Simulation summary

[scalar-relativistic MP2] isolated neutral K–Cr atom pair, lowest electronic state found, relative to the separate atoms (remark: not checked against measurements): E_int at R = 1.8 Å = 4.127 eV
[scalar-relativistic LDA] isolated neutral S–Ni atom pair, lowest electronic state found, relative to the separate atoms (remark: not checked against measurements): E_int at R = 1.8 Å = -5.154 eV
[scalar-relativistic LDA] an isolated pair of neutral Fe and Cd atoms, lowest electronic state found, relative to the separate atoms (remark: not checked against measurements): E_int at R = 0.7 Å = 580.4 eV, E_int at R = 0.8 Å = 344.4 eV, E_int at R = 0.9 Å = 215.3 eV, E_int at R = 1 Å = 138.9 eV, E_int at R = 1.1 Å = 90.25 eV, E_int at R = 1.2 Å = 58.80 eV
[scalar-relativistic ωB97M-V] an isolated pair of neutral Zr and Ba atoms, lowest electronic state found, relative to the separate atoms (remark: not checked against measurements): E_int at R = 0.8 Å = 638.8 eV, E_int at R = 0.9 Å = 412.1 eV, E_int at R = 1 Å = 275.1 eV, E_int at R = 1.1 Å = 186.5 eV, E_int at R = 1.2 Å = 127.0 eV, E_int at R = 1.3 Å = 87.38 eV
[scalar-relativistic PBE0] an isolated pair of neutral Li and Ne atoms, lowest electronic state found, relative to the separate atoms (remark: not checked against measurements): E_int at R = 0.05 Å = 6307.9 eV, E_int at R = 0.07 Å = 4059.6 eV, E_int at R = 0.1 Å = 2457.7 eV, E_int at R = 0.125 Å = 1746.0 eV, E_int at R = 0.15 Å = 1290.7 eV, E_int at R = 0.2 Å = 761.1 eV
[scalar-relativistic PBE0] isolated neutral Se–Ta atom pair, lowest electronic state found, relative to the separate atoms (remark: not checked against measurements; lacks spin-orbit coupling, which matters here): E_int at R = 1.6 Å = 9.582 eV, E_int at R = 1.8 Å = -0.058 eV, E_int at R = 2 Å = -3.848 eV
[scalar-relativistic Hartree-Fock] isolated neutral V–Ge atom pair, lowest electronic state found, relative to the separate atoms (remark: not checked against measurements): E_int at R = 0.6 Å = 671.6 eV, E_int at R = 0.7 Å = 401.5 eV, E_int at R = 0.8 Å = 255.5 eV, E_int at R = 0.9 Å = 166.0 eV, E_int at R = 1 Å = 106.9 eV, E_int at R = 1.1 Å = 68.88 eV
[scalar-relativistic MP2] isolated neutral O–Zn atom pair, lowest electronic state found, relative to the separate atoms (remark: not checked against measurements): E_int at R = 0.125 Å = 11408.7 eV, E_int at R = 0.15 Å = 8211.4 eV, E_int at R = 0.2 Å = 4652.0 eV, E_int at R = 0.25 Å = 2907.5 eV, E_int at R = 0.3 Å = 1959.6 eV, E_int at R = 0.35 Å = 1353.3 eV
[scalar-relativistic r²SCAN] isolated neutral Cl–Au atom pair, lowest electronic state found, relative to the separate atoms (remark: not checked against measurements): E_int at R = 0.3 Å = 7823.3 eV, E_int at R = 0.35 Å = 5262.2 eV, E_int at R = 0.4 Å = 3650.6 eV, E_int at R = 0.45 Å = 2584.8 eV, E_int at R = 0.5 Å = 1872.1 eV, E_int at R = 0.6 Å = 1049.5 eV
[scalar-relativistic r²SCAN] an isolated pair of neutral Al and Ti atoms, lowest electronic state found, relative to the separate atoms (remark: not checked against measurements): E_int at R = 0.15 Å = 10030.7 eV, E_int at R = 0.2 Å = 5737.2 eV, E_int at R = 0.25 Å = 3616.9 eV, E_int at R = 0.3 Å = 2471.3 eV, E_int at R = 0.35 Å = 1730.2 eV, E_int at R = 0.4 Å = 1210.3 eV
[scalar-relativistic PBE0] an isolated pair of neutral Be and Cu atoms, lowest electronic state found, relative to the separate atoms (remark: not checked against measurements): E_int at R = 1.4 Å = 2.186 eV, E_int at R = 1.5 Å = 0.806 eV, E_int at R = 1.6 Å = -0.125 eV, E_int at R = 1.8 Å = -1.108 eV
[scalar-relativistic r²SCAN] isolated neutral Na–V atom pair, lowest electronic state found, relative to the separate atoms (remark: not checked against measurements; r2SCAN's free V atom has a configuration that isn't the lowest in CCSD(T)): E_int at R = 1.3 Å = 15.48 eV, E_int at R = 1.4 Å = 10.18 eV, E_int at R = 1.5 Å = 6.849 eV, E_int at R = 1.6 Å = 4.732 eV, E_int at R = 1.8 Å = 2.393 eV, E_int at R = 2 Å = 1.023 eV
[scalar-relativistic ωB97M-V] isolated neutral Cl–Sc atom pair, lowest electronic state found, relative to the separate atoms (remark: not checked against measurements): E_int at R = 0.45 Å = 1076.0 eV, E_int at R = 0.5 Å = 810.4 eV, E_int at R = 0.6 Å = 489.8 eV, E_int at R = 0.7 Å = 315.7 eV, E_int at R = 0.8 Å = 199.3 eV, E_int at R = 0.9 Å = 124.2 eV
[scalar-relativistic ωB97M-V] an isolated pair of neutral Hg atoms, lowest electronic state found, relative to the separate atoms (remark: not checked against measurements): E_int at R = 1 Å = 397.0 eV, E_int at R = 1.1 Å = 258.0 eV, E_int at R = 1.2 Å = 169.2 eV, E_int at R = 1.3 Å = 112.7 eV, E_int at R = 1.4 Å = 75.93 eV, E_int at R = 1.5 Å = 50.77 eV
[scalar-relativistic r²SCAN] isolated neutral Na–Cr atom pair, lowest electronic state found, relative to the separate atoms (remark: not checked against measurements): E_int at R = 1.6 Å = 5.056 eV, E_int at R = 1.8 Å = 2.412 eV, E_int at R = 2 Å = 1.029 eV, E_int at R = 2.2 Å = 0.248 eV, E_int at R = 2.4 Å = -0.198 eV, E_int at R = 2.6 Å = -0.440 eV
[scalar-relativistic ωB97M-V] an isolated pair of neutral Pd and Lu atoms, lowest electronic state found, relative to the separate atoms (remark: not checked against measurements): E_int at R = 0.35 Å = 10822.5 eV, E_int at R = 0.4 Å = 7388.9 eV, E_int at R = 0.45 Å = 5135.8 eV, E_int at R = 0.5 Å = 3598.6 eV, E_int at R = 0.6 Å = 1904.3 eV, E_int at R = 0.7 Å = 1078.7 eV
[scalar-relativistic r²SCAN] isolated neutral Ag–In atom pair, lowest electronic state found, relative to the separate atoms (remark: not checked against measurements): E_int at R = 2.4 Å = -1.681 eV
[scalar-relativistic CCSD(T)] isolated neutral S–W atom pair, lowest electronic state found, relative to the separate atoms (remark: not checked against measurements; lacks spin-orbit coupling, which matters here): E_int at R = 1.5 Å = 8.267 eV, E_int at R = 1.6 Å = 2.604 eV
[scalar-relativistic PBE0] isolated neutral Sn–Ba atom pair, lowest electronic state found, relative to the separate atoms (remark: not checked against measurements): E_int at R = 0.35 Å = 9968.8 eV, E_int at R = 0.4 Å = 6975.1 eV, E_int at R = 0.45 Å = 5004.0 eV, E_int at R = 0.5 Å = 3684.7 eV, E_int at R = 0.6 Å = 2046.3 eV, E_int at R = 0.7 Å = 1216.3 eV
[scalar-relativistic Hartree-Fock] isolated neutral Ni–Sb atom pair, lowest electronic state found, relative to the separate atoms (remark: not checked against measurements): E_int at R = 1.3 Å = 44.26 eV, E_int at R = 1.4 Å = 29.78 eV, E_int at R = 1.5 Å = 19.90 eV, E_int at R = 1.6 Å = 13.36 eV, E_int at R = 1.8 Å = 6.203 eV, E_int at R = 2 Å = 3.073 eV
[scalar-relativistic LDA] isolated neutral Ag–Te atom pair, lowest electronic state found, relative to the separate atoms (remark: not checked against measurements): E_int at R = 0.8 Å = 675.4 eV, E_int at R = 0.9 Å = 427.7 eV, E_int at R = 1 Å = 273.4 eV, E_int at R = 1.1 Å = 173.6 eV, E_int at R = 1.2 Å = 109.9 eV, E_int at R = 1.3 Å = 69.70 eV
[scalar-relativistic ωB97M-V] an isolated pair of neutral N and Mn atoms, lowest electronic state found, relative to the separate atoms (remark: not checked against measurements): E_int at R = 0.125 Å = 8682.8 eV, E_int at R = 0.15 Å = 6329.0 eV, E_int at R = 0.2 Å = 3628.5 eV, E_int at R = 0.25 Å = 2239.4 eV, E_int at R = 0.3 Å = 1472.7 eV, E_int at R = 0.35 Å = 1021.5 eV
[scalar-relativistic LDA] isolated neutral Na–Mn atom pair, lowest electronic state found, relative to the separate atoms (remark: not checked against measurements): E_int at R = 0.15 Å = 9525.5 eV, E_int at R = 0.2 Å = 5418.8 eV, E_int at R = 0.25 Å = 3395.5 eV, E_int at R = 0.3 Å = 2296.8 eV, E_int at R = 0.35 Å = 1589.1 eV, E_int at R = 0.4 Å = 1095.1 eV
[scalar-relativistic CCSD(T)] isolated neutral Cs–Re atom pair, lowest electronic state found, relative to the separate atoms (remark: not checked against measurements; lacks spin-orbit coupling, which matters here): E_int at R = 2.4 Å = 1.414 eV, E_int at R = 2.6 Å = 0.785 eV
[scalar-relativistic r²SCAN] an isolated pair of neutral Sc and Mo atoms, lowest electronic state found, relative to the separate atoms (remark: not checked against measurements): E_int at R = 2 Å = -1.422 eV
[scalar-relativistic r²SCAN] isolated neutral Cl–Pb atom pair, lowest electronic state found, relative to the separate atoms (remark: not checked against measurements): E_int at R = 0.7 Å = 677.9 eV, E_int at R = 0.8 Å = 411.7 eV, E_int at R = 0.9 Å = 257.9 eV
[scalar-relativistic Hartree-Fock] isolated neutral Ti–Pd atom pair, lowest electronic state found, relative to the separate atoms (remark: not checked against measurements): E_int at R = 2 Å = 0.948 eV
[scalar-relativistic CCSD(T)] isolated neutral Ne–Ca atom pair, lowest electronic state found, relative to the separate atoms (remark: not checked against measurements): E_int at R = 0.9 Å = 71.77 eV, E_int at R = 1 Å = 49.87 eV, E_int at R = 1.1 Å = 34.89 eV, E_int at R = 1.2 Å = 24.00 eV, E_int at R = 1.3 Å = 16.19 eV, E_int at R = 1.4 Å = 10.76 eV
[scalar-relativistic PBE0] an isolated pair of neutral Sc and Ir atoms, lowest electronic state found, relative to the separate atoms (remark: not checked against measurements): E_int at R = 0.3 Å = 9124.7 eV, E_int at R = 0.35 Å = 6109.3 eV, E_int at R = 0.4 Å = 4191.0 eV, E_int at R = 0.45 Å = 2942.1 eV, E_int at R = 0.5 Å = 2119.3 eV, E_int at R = 0.6 Å = 1170.4 eV
[scalar-relativistic Hartree-Fock] isolated neutral Na–Cs atom pair, lowest electronic state found, relative to the separate atoms (remark: not checked against measurements; the basis may hold a barely bound electron too tightly): E_int at R = 0.35 Å = 3035.3 eV
[scalar-relativistic r²SCAN] isolated neutral Sr–Pd atom pair, lowest electronic state found, relative to the separate atoms (remark: not checked against measurements): E_int at R = 1.3 Å = 45.58 eV, E_int at R = 1.4 Å = 27.94 eV, E_int at R = 1.5 Å = 16.59 eV, E_int at R = 1.6 Å = 9.298 eV, E_int at R = 1.8 Å = 1.681 eV, E_int at R = 2 Å = -1.323 eV
[scalar-relativistic r²SCAN] isolated neutral I–Pt atom pair, lowest electronic state found, relative to the separate atoms (remark: not checked against measurements; lacks spin-orbit coupling, which matters here): E_int at R = 2 Å = -0.549 eV, E_int at R = 2.2 Å = -2.668 eV